DFT results

Formula & Space group & Method & n(193 nm) & Imaginary part of the refractive index at 193 nm \\
\hline
rhombohedral SrNbO$_{3}$ & R$\bar{3}$c, no. 167 & PBEsol & 1.645 & 1.129 \\